Formula; Symmetry; Functional; Result
CaRhIn; P-62m; r²SCAN; ρλ along the worst axis 19.3 ×10⁻¹⁶ Ω m²
Mg6 Si3 Sr2; P-62m; r²SCAN; ρλ along the worst axis 66.6 ×10⁻¹⁶ Ω m²
Li6VCl8; Fm-3m; HSE; magnitude of the largest V magnetic moment within atomic spheres 2.50 μB
LaMgAuGa2; Imm2; r²SCAN; "C11 124 GPa; C12 40.4 GPa; C13 61.9 GPa; C22 138 GPa; C23 59.7 GPa; C33 116 GPa"
rubidium disulfide; P-62m; r2SCAN+rVV10; effective mass of electrons 0.54 m0
ScPd6Cu; P4/mmm; r²SCAN; average volume per atom 14.9 Å³/atom
Ga3 N3 V4 Zr2; C2/c; r²SCAN; DOS at the Fermi level 0.45 per eV per atom
C1 Cs2 N2; Immm; r2SCAN+rVV10; "effective hole mass parallel to b 1.3 m0; m_h* (∥ c) 2.1 m0; m_h* along a 3.1 m0"